First-principles data

PET-MAD-S 1.6 (machine-learned potential) predicts that Cu₂Si (copper silicide) (P-62m) has a G_H of 37.79 GPa, a VRH Young's modulus of 103.2 GPa, a stiffness matrix element C11 of 222.2 GPa, a stiffness matrix element C12 of 105.6 GPa, a stiffness matrix element C13 of 86.63 GPa and a stiffness matrix element C33 of 170.1 GPa. DFT-PBEsol gives scheelite ZrGeO₄ (pressure: 5 GPa) a G_H of 96.38 GPa, a VRH Young's modulus of 255.7 GPa, a stiffness matrix element C11 of 433.4 GPa, a stiffness matrix element C12 of 191.9 GPa and a stiffness matrix element C13 of 154.1 GPa. PET-OMAD-S (machine-learned potential) gives ZnCd₃S₂Te₂ (Fmm2) a G_H of 17.40 GPa, a VRH Young's modulus of 46.87 GPa, a Voigt-Reuss-Hill Poisson ratio ν_VRH of 0.347, a polycrystalline P-wave velocity of 3.698 km/s, a polycrystalline transverse sound velocity of 1.791 km/s and a Debye temperature (elastic) of 198.2 K. DFT-PBEsol predicts that CdHg₂ZnS₄ (cadmium mercury zinc sulfide) (P3m1) has a G_H of 18.60 GPa, a VRH Young's modulus of 50.80 GPa, a stiffness matrix element C11 of 84.66 GPa, a stiffness matrix element C12 of 50.63 GPa and a stiffness matrix element C13 of 46.58 GPa. PET-OMAD-S (machine-learned potential) gives LuIn₂Al intermetallic (P4/mmm) a G_H of 29.89 GPa, a VRH Young's modulus of 78.81 GPa, a stiffness matrix element C11 of 98.49 GPa, a stiffness matrix element C12 of 52.15 GPa, a stiffness matrix element C13 of 62.23 GPa and a stiffness matrix element C33 of 101.6 GPa. DFT-PBEsol predicts that In3Ga2P2As3 (C2) has a G_H of 34.84 GPa, a VRH Young's modulus of 88.75 GPa, a Voigt-Reuss-Hill Poisson ratio ν_VRH of 0.274, a Vickers hardness predicted by an empirical model of 5.261 GPa and a polycrystalline P-wave velocity of 4.647 km/s. SevenNet-l3i5 (machine-learned potential) gives Ni₆In₅Sn intermetallic (R32) a G_H of 22.73 GPa, a VRH Young's modulus of 63.59 GPa, a highest Γ-point phonon frequency of the simulation cell of 220.7 cm^-1, a mixing enthalpy with respect to P63/mmc NiSn and P63/mmc NiIn of -4.909 meV/atom and a Voigt-Reuss-Hill Poisson ratio ν_VRH of 0.399. PET-OMat-S (machine-learned potential) gives Ba4MnZn3Ge4 (I-42m) a G_H of 19.53 GPa, a VRH Young's modulus of 49.01 GPa, a stiffness matrix element C11 of 71.98 GPa, a stiffness matrix element C12 of 11.38 GPa, a stiffness matrix element C13 of 21.79 GPa and a stiffness matrix element C33 of 47.84 GPa.